## interstitial H near the interface of Al2O3 on Al0.25Ga0.75N(0001), 5.0 Å into the Al0.25Ga0.75N from interface 2, the N face, (000-1), of Al0.25Ga0.75N against Al2O3, bonded to 1 N at charge +1, bonded to 1 Al + 2 Ga at charge -1
r2SCAN meta-GGA results
remark: one site in one model; the same calculation in HSE06 missed its lab check
U_eff (q = 0): -1.66 eV